Within r2SCAN ΔSCF on r2SCAN+rVV10 geometries, a Si atom (in a molecule with no bond to the surface; bonded to O and 3 C) of intact adsorbed SiMe3(OH) on α-cristobalite SiO2(101) with 4.9 single silanols per nm² (coverage 0.61 per nm²) (remark: its lab check passed, but had no case like this) is found to have a binding energy Eb of the silicon 2p3/2 level with respect to the vacuum level of the surface without adsorbates (calibrated to one measured line) of 106.62 eV, a XPS chemical shift of Si 2p3/2 from the substrate component of -2.02 eV, a Si 2p3/2 XPS shift due to initial-state effects, measured from the substrate's own peak of -1.84 eV and a final-state component of the Si 2p3/2 CLS (referenced to the substrate line) of -0.18 eV.
A surface Si atom (bonded to 4 N; 0.2 Å below the adsorbate-free surface's top heavy atom) beside reacted CF4 (split into CF2 (on N) and 2 × F (on Si)) on clean β-Si₃N₄(0001) surface (θ = 0.67 nm⁻²) was studied in r2SCAN ΔSCF on r2SCAN+rVV10 geometries (remark: its lab check passed, but had no case like this; the surface is metastable, as it has a lower form; other products may be lower), where its binding energy Eb of the silicon 2p3/2 level with respect to the vacuum level of the surface without adsorbates (calibrated to one measured line) equals 107.98 eV, its XPS chemical shift of Si 2p3/2 from the substrate component equals 1.17 eV, its Si 2p3/2 XPS shift due to initial-state effects, measured from the substrate's own peak equals 1.03 eV and its final-state component of the Si 2p3/2 CLS (referenced to the substrate line) equals 0.14 eV.